Formula & Space group & System & Method & Remark & Result \\
\hline
CsKPdGe2 & P-6m2 & +1% biaxial strain in the (10-10) plane & B3LYP & without LO-TO splitting & highest zone-center phonon 369 cm⁻¹ \\
Ba$_2$Pb$_2$P$_2$O & I4/mmm, tetragonal & - & hybrid DFT (HSE06) & - & elastic constant C44 21.64 GPa; Poisson's ratio (Hill average) 0.261; longitudinal speed of sound in a polycrystal 3.690 km/s; transverse speed of sound in a polycrystal 2.099 km/s; elastic Debye temperature 228.7 K \\
LiNi$_2$Ge & Immm, orthorhombic & - & DFT (r2SCAN) & - & density of states within about 0.4 eV of the Fermi level 0.576 states/eV per atom; highest zone-centre vibration of the computed cell 468.3 cm⁻¹ \\
tetragonal TiAg$_{2}$BeSe$_{4}$ & I$\bar{4}$2m & - & DFT (r2SCAN) & - & density 5.222 g/cm³; mean distance to the nearest neighbour 2.378 Å; lattice constant a 5.561 Å; lattice constant c 12.10 Å; mean distance from the Se site to its 4 nearest neighbours 2.489 Å \\
RbVBr$_3$ & P6$_3$/mmc, hexagonal & - & DFT (LDA) & not the ground state; doubtful: it includes the strain energy of another functional's geometry & formation energy -1.50 eV per atom \\
SrAgGa$_3$ & I4mm, tetragonal & - & DFT (PBEsol) & without LO-TO splitting & highest zone-center phonon 198 cm⁻¹ \\
CMo$_2$ & P$\bar{3}$m1, trigonal & -1.5% biaxial strain in the (10-10) plane & DFT (r2SCAN) & - & volume 12.2 Å³ per atom \\
BaSrCa$_4$La$_2$Ni$_2$ & I4/mmm, tetragonal & - & WC & - & density of states within about 0.4 eV of the Fermi level 0.971 states/eV per atom \\
YLu$_3$Sb$_2$Te$_2$ & Cm, monoclinic & - & DFT (r2SCAN) & - & mean distance from Y to its 6 nearest neighbours 3.085 Å; mean distance from Lu to its 6 nearest neighbours 3.034 Å \\
Pb$_2$GeSn & Pmm2, orthorhombic & at 4.5 GPa & hybrid DFT (HSE06) & - & density of states within about 0.2 eV of the Fermi level 0.136 states/eV per atom \\
Sn5Ge4Si & Imm2 & at 6 GPa & DFT (r2SCAN) & - & lowest optical phonon at the zone centre (negative if imaginary) 27.32 cm⁻¹ \\
BaLaAl$_2$O$_6$ & Fm$\bar{3}$m, cubic & - & hybrid DFT (HSE06) & - & lowest optical phonon at the zone centre (negative if imaginary) 106.0 cm⁻¹ \\
HfZr$_2$N & Immm, orthorhombic & - & hybrid DFT (HSE06) & - & volume 18.0 Å³ per atom \\
Mg$_4$RhCu & I422, tetragonal & - & DFT (r2SCAN) & - & formation energy -0.28 eV per atom \\
Al$_3$BN$_4$ & P$\bar{4}$3m, cubic & -0.5% biaxial strain in the (110) plane & DFT (PBEsol) & without LO-TO splitting & highest zone-center phonon 765 cm⁻¹ \\
TiZrNi & I4mm & - & DFT (PBEsol) & - & elastic constant C13 119.2 GPa; elastic constant C33 163.9 GPa; elastic constant C44 53.61 GPa; Drude plasma energy (mean over directions) 4.000 eV; Drude plasma energy (in the basal plane) 4.129 eV; Drude plasma energy (along c) 3.728 eV \\